Simulation summary

[vdW-DF-C09] ScNiAl2 (P4/mmm) (remark: doubtful: it includes the strain energy of another functional's geometry): mixing energy relative to ScAl and NiAl in the Pm-3m structure = 124.6 meV/atom
[vdW-DF-C09] ScNi3Al4 (Im-3m) (remark: doubtful: it includes the strain energy of another functional's geometry): mixing energy relative to ScAl and NiAl in the Pm-3m structure = 299.7 meV/atom